Calculated properties

Task: estimate the DFT (LDA) result for a S dopant on a Se site (next to 3 Sb) in BiSbSe2Br2 (P21/m) (1 in 8) (remark: doubtful: it includes the strain energy of another functional's geometry).
Answer: substitution energy -0.22 eV

Task: estimate the MACE-MPA-0 (machine-learned potential) result for a Te dopant on an As site in boron subarsenide (R-3m) (1 in 4).
Answer: substitution energy 1.42 eV

Task: estimate the WC result for an Au dopant on a Pd site in Ag4PdCuSn2 intermetallic (Pm) (1 in 4) (remark: doubtful: it includes the strain energy of another functional's geometry).
Answer: substitution energy 0.47 eV

Task: estimate the LAK result for Li substituting for Mg in Mg2ZnO3 (P-3m1) (under +1.2% of biaxial strain in the (0001) plane ({111} on the underlying cubic axes), 1 in 8) (remark: doubtful: it includes the strain energy of another functional's geometry).
Answer: substitution energy 3.32 eV

Task: estimate the SevenNet-l3i5 (machine-learned potential) result for a Si dopant on an As site in Ga4P2AsSb (Amm2) (1 in 4).
Answer: substitution energy 0.98 eV

Q: What does DFT (r2SCAN) give for a Ta dopant on a Ti site in C49-titanium disilicide (1 in 10)?
A: The substitution energy is 0.74 eV.

Q: What does DFT (PBEsol) give for an In dopant on a Sn site in titanium tin sulfide (TiSnS4) (Imma) (1 in 6)?
A: The substitution energy is 0.27 eV.

Task: estimate the PW91 result for a Sb dopant on a Te site (site 5 of 5) in mercury zinc telluride (Hg4ZnTe5) (Cm) (1 in 15) (remark: doubtful: it includes the strain energy of another functional's geometry).
Answer: substitution energy 0.70 eV

Task: estimate the DFT (PBEsol) result for an Y dopant on a Cd site in cadmium zinc oxide (CdZnO2) (P3m1) (1 in 9).
Answer: substitution energy -5.53 eV

Q: What does DFT (r2SCAN) give for a Hg dopant on a Li site (site 2 of 2) in Li2ZrTeO6 (R3) (1 in 8) (remark: doubtful)?
A: The substitution energy is 5.91 eV.

Q: What does r²SCAN+D3(BJ) give for a Br dopant on a S site (next to 2 Mo and 1 W) in niobium tungsten molybdenum sulfide (NbW2MoS8) (Pmm2) (1 in 32)?
A: The substitution energy is 0.75 eV.

Task: estimate the DFT (PBE) result for Bi substituting for Te (next to 2 Ga) in AlGaS2Te (Imm2) (1 in 6) (remark: doubtful: it includes the strain energy of another functional's geometry).
Answer: substitution energy 1.11 eV

Task: estimate the DFT (PBEsol) result for Pb substituting for Al (site 1 of 3) in Al3GaO6 (Cm) (1 in 9).
Answer: substitution energy 6.92 eV

Q: What does DFT (LDA) give for an As dopant on a P site in MgCdPI (P3m1) (under -1% of biaxial strain in the (0001) plane (on the ordered crystal's own axes), 1 in 9) (remark: doubtful: it includes the strain energy of another functional's geometry)?
A: The substitution energy is 0.10 eV.

Q: What does DFT (r2SCAN) give for Sr substituting for La in rock-salt LaAs (Fm-3m) (1 in 27) (remark: doubtful: it includes the strain energy of another functional's geometry)?
A: The substitution energy is 1.53 eV.

Task: estimate the PET-OMat-S (machine-learned potential) result for B substituting for N in TaNbN2 (P-6) (1 in 18).
Answer: substitution energy 2.68 eV

Task: estimate the DFT (PBE) result for a Mo dopant on a Ti site in osbornite (titanium nitride) (1 in 16).
Answer: substitution energy 3.09 eV

Q: What does DFT (PBEsol) give for a Si dopant on a Ga site in Li2IrGa intermetallic (F-43m) (1 in 8)?
A: The substitution energy is -0.68 eV.

Q: What does DFT (LDA) give for a Br dopant on a Se site in TiMoSe2Te2 (P-6m2) (under -0.8% of biaxial strain in the (0001) plane (on the ordered crystal's own axes), 1 in 8) (remark: doubtful: it includes the strain energy of another functional's geometry)?
A: The substitution energy is 0.68 eV.

Q: What does BLYP give for a S dopant on a N site (next to 1 Al and 4 Sc) in scandium aluminum nitride (ScAl2N3) (P-3m1) (1 in 18) (remark: doubtful: it includes the strain energy of another functional's geometry)?
A: The substitution energy is 3.75 eV.

Task: estimate the DFT (PBEsol) result for a Ti dopant on a Ta site in TaNbCr4 intermetallic (F-43m) (1 in 4).
Answer: substitution energy -0.14 eV

Q: What does DFT (r2SCAN) give for a P dopant on an O site (site 7 of 8) in magnesium zinc oxide (MgZn7O8) (P3m1) (1 in 24)?
A: The substitution energy is 5.02 eV.

Task: estimate the DFT (LDA) result for a Cu dopant on a Zn site in sodium zinc antimonide (P4/nmm) (1 in 8) (remark: doubtful: it includes the strain energy of another functional's geometry).
Answer: substitution energy 0.10 eV

Q: What does DFT (PBE) give for Ga substituting for Si in B20 RhSi (P213) (1 in 16) (remark: doubtful)?
A: The substitution energy is 0.21 eV.